1. ordered AgAl0.5Ga0.5Se2 (I-4): PET-OMAD-S (machine-learned potential) K_0 58 GPa
2. PtCoLa2C (P4/mmm), at the lattice parameters of La2CoAuC: HSE06 (remark: doubtful) K_0 57 GPa
3. ordered Cd0.8Hg0.2S0.2Te0.8 (R3m): Stillinger-Weber (force field) K_0 46 GPa
4. InTi4O3 (P63/mmc), at the lattice parameters of Ti4InN3: MACE-MPA-0 (machine-learned potential) K_0 153 GPa
5. GaCoSc2 (P4/mmm): r2SCAN K_0 91 GPa
6. full-Heusler HfNi2Sn (Fm-3m): r2SCAN K_0 169 GPa
7. Cs5AuAsP (R-3m), R-3m order with 100% unlike pairs: SevenNet-0 (machine-learned potential) K_0 16 GPa
8. Sn3Pd2Ni2 (Amm2), at the lattice parameters of Ni2Cu2Sn3: PET-OMat-S (machine-learned potential) K_0 131 GPa